Computed values

| crystal | symmetry | functional | remark | energy of formation [eV per atom] |
|---|---|---|---|---|
| In2Ga4SbP5 | Cm | LDA | doubtful: it includes the strain energy of another functional's geometry | -0.25 |
| PbZnCd2Se2Te2 | Cm, monoclinic | LDA | - | -0.37 |
| TiAuZnSi | Pmmm, orthorhombic | r2SCAN | - | -0.35 |
| BaSrAg2P2 | P-3m1, trigonal | HSE06 | - | -0.84 |
| LaAgZnAl2 | I-4m2, tetragonal | r2SCAN | - | -0.42 |
| Au5SiSb | P4/mmm, tetragonal | PBEsol | - | -0.02 |
| Cs4Cu3Ag | Pmm2, orthorhombic | PET-OMAD-S (machine-learned potential) | doubtful: it relaxed to a cell whose proportions differ from the given one's by over 8% | 0.33 |
| Cu3Mn | R-3m, rhombohedral | HSE06 | not the ground state | 0.08 |
| Rb4AuBr3 | Cmmm, orthorhombic | HSE06 | - | -1.50 |
| Cu2Zn4AlSi | P-6m2, hexagonal | r2SCAN | - | 0.07 |
| LaY2InN | P4/mmm, tetragonal | HSE06 | doubtful: it includes the strain energy of another functional's geometry | -1.07 |
| NbTa2Mo6 | P-31m | MS1 | - | -0.11 |
| Sc5InYN7 | R3m, rhombohedral | r2SCAN | - | -1.80 |
| FePd2Cu | P4/mmm, tetragonal | r²SCAN+rVV10 | - | -0.13 |
| HfNbAsP | P-6m2, hexagonal | PBEsol | - | -1.02 |
| Ti3Ir2CoAl3 | P-62m, hexagonal | BLYP | - | -0.82 |
| Ra4Sr2Se3S3 | C2, monoclinic | PBEsol | - | -1.98 |
| W6GeSi | Pm-3 | r²SCAN+SOC | - | 0.09 |
| CaY3 | Pmm2, orthorhombic | PBEsol | - | 0.09 |
| CuAgHgGeSe3Te | P1, triclinic | optB88-vdW | doubtful: it includes the strain energy of another functional's geometry | -0.15 |
| Co2IrAl3 | P4/mmm, tetragonal | TPSS | doubtful: it includes the strain energy of another functional's geometry | -0.73 |
| TiIn6 | Fm-3m, cubic | rMS-RPBEl | - | -0.02 |
| Pt2AuCu3 | P4/mmm | r2SCAN | - | -0.13 |
| SrLaAgAl | F-43m, cubic | PBEsol | - | -0.20 |